Calculated properties

Within DFT (r2SCAN), rhombohedral InGa6P5As2 (space group R3m) (-2.25% [11-20] uniaxial strain, lateral dimensions fixed) (remark: without LO-TO splitting) is found to have a top optical phonon of 389 cm-1.
Within DFT (r2SCAN), orthorhombic CsRbNa2Ti2O6 (space group Amm2) ([100] axis strained uniaxially by +1.2%) (remark: without LO-TO splitting) is found to have a top optical phonon of 812 cm-1.
MgZn3Se2Te2 (space group P3m1) (at 4 GPa) was studied in hybrid DFT (HSE06) (remark: without LO-TO splitting), where its top optical phonon equals 335 cm-1.
tetragonal Sn3Ge2C (space group I-4m2) was studied in DFT (r2SCAN) (remark: without LO-TO splitting), where its top optical phonon equals 450 cm-1.